| compound | space group | system | theory | remark | result |
|---|---|---|---|---|---|
| Mg2Cd2I5Cl3 | - | sheet, +1% biaxial strain in its plane | DFT-PBEsol | - | E_strain 0.813 meV/atom; average in-plane stress (tensile positive) 0.380 N/m |
| ordered Hf0.5Ti0.5O2 | R-3m | - | HSE03 | - | calculated minimum vertical band gap 3.055 eV |
| Fe2Co3Ni3 | P-4m2 | - | vdW-DF-cx | - | electronic DOS in a window of about ±0.2 eV centered on the Fermi energy 0.755 states/eV per atom; DOS spin polarization near EF -53.36 %; maximum atom-resolved spin moment 2.666 Bohr magnetons |
| copper(II) chloride | - | freestanding sheet, +3% uniaxial strain in its plane, at right angles to a shortest lattice vector | DFT-PBE | doubtful | a 3.281 angstrom |
| ordered Zr0.25Hf0.75O2 | Pmm2 | - | DFT-HSE06 | - | calculated band-gap energy 6.07 eV |
| HfSnTe3S | Pm | +3% shear strain between [010] and [100] | r2SCAN+D3(BJ) | doubtful | electronic DOS in a window of about ±0.2 eV centered on the Fermi energy 0.191 states/eV per atom |
| CdAlGaS4 | P2 | +1% uniaxial strain along [100] | DFT-PBE | - | a 5.691 angstrom; lattice parameter b 10.26 angstrom; c lattice constant 5.631 angstrom; ρ 3.409 g cm⁻³; mean nearest-neighbor separation 2.327 angstrom; distance from cadmium to the closest atom in its first coordination shell 2.571 angstrom |
| Ca2H2ClBr | P4mm | -1% biaxial strain in the (001) plane | GW (G₀W₀@PBE) | - | calculated band-gap energy 6.25 eV |
| Y2Ge2Te5 | P-3m1 | - | DFT (LDA) | - | min. optical phonon freq. at Γ (imag. as negative) 28.01 cm-1 |
| MgNiCr4O8 | F-43m | +1.2% biaxial strain in the (111) plane | DFT-PBE | - | maximum atom-resolved spin moment 2.744 Bohr magnetons |
| cesium hexafluorostannate | P-3m1 | - | DFT-PBEsol | - | a 6.286 angstrom; c lattice constant 4.998 angstrom; ρ 4.840 g cm⁻³; mean nearest-neighbor separation 2.239 angstrom |
| cubic perovskite rubidium cadmium fluoride | - | - | DFT-PBE | - | me* 0.43 m0 |
| TiMo3 | Cmmm | - | DFT-PBE | - | Poisson's ratio νH in the Hill approximation 0.319; polycrystalline P-wave velocity 6.136 km/s; S-wave velocity of the polycrystalline material 3.167 km/s; Debye temperature (elastic) 419.9 K |
| Ga3PSb2 | F222 | - | MACE-MPA-0 (machine-learned potential) | - | V/N 26.5 Å^3/atom |
| VAlO3 | Pnma | - | DFT-PBE | - | net magnetization 0.40 μB per atom |
| ordered Hf0.25Zr0.25Ti0.5Si | Pmm2 | - | DFT-r2SCAN | - | ΔEf -0.53 eV/atom |